{"formula": "non-crystalline Si2N2O with 1.7 NH2, 3.4 OH and 3.4 NH terminations per nm²", "case": "C atom (bonded to H, O and C, and to N of the surface) of intact adsorbed butanal, 0.85 nm⁻² coverage", "xc": "PBEsol ΔSCF on r²SCAN+rVV10 geometries", "remark": "not checked against measurements; one small patch, and a learned potential made the glass; the surface is metastable, as it has a lower form", "core-level C 1s binding-energy shift (relative to C bonded to H, O and C in gaseous butanal) [eV]": -1.17}
{"formula": "wurtzite cadmium selenide", "sg": "P6_3mc, No. 186", "case": "iodine substitutional on selenium", "xc": "DD-RSH-CAM + a hydrogenic model with r²SCAN's band mass", "remark": "spin-orbit coupling matters here, and is left out; this method missed its lab check", "(1+/0) thermodynamic transition level above the valence band edge [eV]": 2.09, "(1+/0) thermodynamic transition level below the conduction band edge [eV]": 0.02}
{"formula": "luzonite Ga3AlAs4", "sg": "P-43m", "case": "Cr on Al's site, an ordered alloy", "xc": "r2SCAN meta-GGA", "local magnetic moment on the Cr atom in charge state -1, within its PAW sphere [μB]": 3.25, "local magnetic moment on the Cr atom in charge state -2, within its PAW sphere [μB]": 3.50}
{"formula": "Pd2Al3", "sg": "P-3m1, No. 164", "case": "oxygen at an interstitial site complexed with a missing aluminum atom, empty 1a site of the Al sublattice", "xc": "r2SCAN meta-GGA", "remark": "not checked against measurements; a lower pair with a displaced host atom isn't counted; only metastable, as the same atoms are lower as a pair", "E_f − E_f,min for O sites, Pd-rich limit bounded by zero native defect formation energy [eV]": 2.19, "E_f − E_f,min for O sites, Al-rich limit bounded by zero native defect formation energy [eV]": 3.52, "relative formation energy of O (most stable site = 0) at chemical potentials midway between the two limits [eV]": 2.64}